| formula | symmetry | functional | result |
|---|---|---|---|
| YZrAsS5 | P21 | r²SCAN+rVV10 | crystallographic density D_x 4.23 g/cm^3; decomposition energy (negative if stable) 60 meV/atom; cohesive energy of the solid 5.05 eV atom⁻¹ |
| MgSc2S4 | Imma | r²SCAN | crystallographic density D_x 2.84 g/cm^3; cohesive energy of the solid 5.10 eV atom⁻¹ |
| FeCoAl2 | P4/mmm | r²SCAN | crystallographic density D_x 5.86 g/cm^3; decomposition energy (negative if stable) 15 meV/atom; cohesive energy of the solid 4.52 eV atom⁻¹; N(E_F) 0.26 per eV per atom |
| Ti2Co3CuGa2 | Pn-3m | r²SCAN | crystallographic density D_x 7.85 g/cm^3; decomposition energy (negative if stable) 36 meV/atom; cohesive energy of the solid 4.56 eV atom⁻¹; N(E_F) 0.44 per eV per atom |